| crystal | symmetry | system | theory | remark | cleaving energy [J m⁻²] |
|---|---|---|---|---|---|
| Fe₂PCl | P4mm, tetragonal | two-dimensional crystal, 2 monolayers | DFT (LDA) | doubtful | 0.44 |